Simulation summary

Within r2SCAN meta-GGA, Nb₈Ni₂PdSb₄ in I4̄2m is found to have a colour CIELAB (L*) of 78, a colour CIELAB (a*) of -1, a colour CIELAB (b*) of 1 and a colour CIELAB (C*) of 1. Within r2SCAN meta-GGA, VNiP₂ in Pnma is found to have a colour CIELAB (L*) of 75, a colour CIELAB (a*) of -1, a colour CIELAB (b*) of 2 and a colour CIELAB (C*) of 2. Ag₂AsS₃ in Imm2 was studied in r2SCAN meta-GGA, where its colour CIELAB (L*) equals 57, its colour CIELAB (a*) equals 2, its colour CIELAB (b*) equals -3 and its colour CIELAB (C*) equals 3. Within r²SCAN+rVV10, CuSbTe in Pnma is found to have a colour CIELAB (L*) of 71, a colour CIELAB (a*) of 4, a colour CIELAB (b*) of -3 and a colour CIELAB (C*) of 5. CaBi2O5 in Cmcm was studied in r2SCAN meta-GGA, where its colour CIELAB (L*) equals 41, its colour CIELAB (a*) equals 5, its colour CIELAB (b*) equals -4 and its colour CIELAB (C*) equals 7. Within r2SCAN meta-GGA, IrCuGa in P6̄m2 is found to have a colour CIELAB (L*) of 77, a colour CIELAB (a*) of 0.00, a colour CIELAB (b*) of 7 and a colour CIELAB (C*) of 7. Within r2SCAN meta-GGA, SrNi₄In in F4̄3m is found to have a colour CIELAB (L*) of 81, a colour CIELAB (a*) of 2, a colour CIELAB (b*) of 19 and a colour CIELAB (C*) of 19. Zr₆CoRh in I4/mmm was studied in r2SCAN meta-GGA, where its colour CIELAB (L*) equals 81, its colour CIELAB (a*) equals 1, its colour CIELAB (b*) equals 5 and its colour CIELAB (C*) equals 5. Ba₂BiZnO₅ in Cmc2₁ was studied in r2SCAN meta-GGA, where its colour CIELAB (L*) equals 46, its colour CIELAB (a*) equals -2, its colour CIELAB (b*) equals 0.00 and its colour CIELAB (C*) equals 2. LaPdAuSi2 in I-4m2 was studied in r2SCAN meta-GGA, where its colour CIELAB (L*) equals 74, its colour CIELAB (a*) equals 0.00, its colour CIELAB (b*) equals 0.00 and its colour CIELAB (C*) equals 0.00. PdSe2 in Pbcn was studied in r2SCAN meta-GGA, where its colour CIELAB (L*) equals 76, its colour CIELAB (a*) equals 0.00, its colour CIELAB (b*) equals 10 and its colour CIELAB (C*) equals 10. Within r²SCAN+rVV10, AgAuTe2S2 in P2/c is found to have a colour CIELAB (L*) of 72, a colour CIELAB (a*) of 0.00, a colour CIELAB (b*) of 4 and a colour CIELAB (C*) of 4. Within r2SCAN meta-GGA, Sc₂Hf₂N₃ in C2/m is found to have a colour CIELAB (L*) of 75, a colour CIELAB (a*) of 0.00, a colour CIELAB (b*) of 1 and a colour CIELAB (C*) of 1. Within r2SCAN meta-GGA, Y₂RhGa₂ in C2/m is found to have a colour CIELAB (L*) of 76, a colour CIELAB (a*) of 2, a colour CIELAB (b*) of 5 and a colour CIELAB (C*) of 5. TaMnFeGa in F4̄3m was studied in r2SCAN meta-GGA, where its colour CIELAB (L*) equals 75, its colour CIELAB (a*) equals 2, its colour CIELAB (b*) equals -2 and its colour CIELAB (C*) equals 2. Within r2SCAN meta-GGA, Ti₃MoZn in Cmcm is found to have a colour CIELAB (L*) of 82, a colour CIELAB (a*) of 1, a colour CIELAB (b*) of 2 and a colour CIELAB (C*) of 2. Sc₆Ge₂PTe₃ in C2/m was studied in r2SCAN meta-GGA, where its colour CIELAB (L*) equals 69, its colour CIELAB (a*) equals 4, its colour CIELAB (b*) equals 3 and its colour CIELAB (C*) equals 5. HfTiRuIr in F4̄3m was studied in r2SCAN meta-GGA, where its colour CIELAB (L*) equals 75, its colour CIELAB (a*) equals 0.00, its colour CIELAB (b*) equals -1 and its colour CIELAB (C*) equals 1. Within r2SCAN meta-GGA, Eu₂Ge in Pnma is found to have a colour CIELAB (L*) of 73, a colour CIELAB (a*) of 0.00, a colour CIELAB (b*) of 0.00 and a colour CIELAB (C*) of 0.00. Within r2SCAN meta-GGA, Nb₂VRu in P4/mmm is found to have a colour CIELAB (L*) of 84, a colour CIELAB (a*) of 0.00, a colour CIELAB (b*) of 5 and a colour CIELAB (C*) of 5. Y2Ru5Al9 in I4/mmm was studied in r2SCAN meta-GGA, where its colour CIELAB (L*) equals 75, its colour CIELAB (a*) equals 1, its colour CIELAB (b*) equals 4 and its colour CIELAB (C*) equals 4. Nb₁₂ZnGa₃ in Pmmm was studied in r2SCAN meta-GGA, where its colour CIELAB (L*) equals 82, its colour CIELAB (a*) equals 2, its colour CIELAB (b*) equals 5 and its colour CIELAB (C*) equals 5. Ba₂Pt₄In₃Sn in P4̄m2 was studied in r2SCAN meta-GGA, where its colour CIELAB (L*) equals 83, its colour CIELAB (a*) equals -4, its colour CIELAB (b*) equals 18 and its colour CIELAB (C*) equals 18. Within r2SCAN meta-GGA, PdAu₆Al₂ in C2/m is found to have a colour CIELAB (L*) of 83, a colour CIELAB (a*) of 3, a colour CIELAB (b*) of 8 and a colour CIELAB (C*) of 9. Within r2SCAN meta-GGA, Sr2Ni5Zn12 in R-3m is found to have a colour CIELAB (L*) of 79, a colour CIELAB (a*) of 5, a colour CIELAB (b*) of 0.00 and a colour CIELAB (C*) of 5. Within r2SCAN meta-GGA, Sc2Ru5GaB2 in P4/mbm is found to have a colour CIELAB (L*) of 69, a colour CIELAB (a*) of 9, a colour CIELAB (b*) of -3 and a colour CIELAB (C*) of 10. Mg₃Zn₈In in P3m1 was studied in r2SCAN meta-GGA, where its colour CIELAB (L*) equals 93, its colour CIELAB (a*) equals -1, its colour CIELAB (b*) equals -1 and its colour CIELAB (C*) equals 1. Within r2SCAN meta-GGA, Ga₄Bi in Imma is found to have a colour CIELAB (L*) of 94, a colour CIELAB (a*) of 0.00, a colour CIELAB (b*) of -1 and a colour CIELAB (C*) of 1. Within r2SCAN meta-GGA, La2ZnO2 in I4/mmm is found to have a colour CIELAB (L*) of 56, a colour CIELAB (a*) of -13, a colour CIELAB (b*) of 7 and a colour CIELAB (C*) of 15. Within r2SCAN meta-GGA, CuZr₆N₄ in Cmcm is found to have a colour CIELAB (L*) of 79, a colour CIELAB (a*) of -1, a colour CIELAB (b*) of 6 and a colour CIELAB (C*) of 6. Within r²SCAN+rVV10, Sr₂RhP in R3m is found to have a colour CIELAB (L*) of 72, a colour CIELAB (a*) of 2, a colour CIELAB (b*) of 2 and a colour CIELAB (C*) of 2. Within r2SCAN meta-GGA, Ba₂Pd₄ZnAs₃ in P4̄m2 is found to have a colour CIELAB (L*) of 74, a colour CIELAB (a*) of 10, a colour CIELAB (b*) of 20 and a colour CIELAB (C*) of 22.